Calculated properties

Na2PO8I (space group P3, no. 143) | r2SCAN (remark: doubtful: it includes the strain energy of another functional's geometry) | E_form: -1.10 eV/atom